First-principles data

With r2SCAN+rVV10, we obtain for the reaction SiH2* → SiH* + H* (decomposition of an adsorbed fragment; the group's H moves to a surface Ge atom that is bonded to its site) bridging neighbouring atoms of two dimers in one row (Ge and Ge) on otherwise clean Ge(001)-2×1 at ε∥ = +1.5% (2.64 nm² supercell) (remark: a state with two lone dangling bonds may have a lower, spin-polarized form) a H-Ge bond length of the newly formed bond in the product of 1.54 Å.
With r2SCAN+rVV10, we obtain for the reaction Si2H5* → SiH(SiH3)* + H* (decomposition of an adsorbed fragment; the group's H moves to a surface Ge atom that is two bonds from its site, and its Si atom bonds to a surface Ge atom that is two bonds from its site) at the two atoms of one dimer (Ge-Si2H5 and Ge-H) on Ge monolayer on Si(001)-(2×1), bare except at the reaction site (2.36 nm² supercell) (remark: a state with two lone dangling bonds may have a lower, spin-polarized form) a H-Ge bond length of the newly formed bond in the product of 1.54 Å and a Si-Ge bond length of the newly formed bond in the product of 2.46 Å.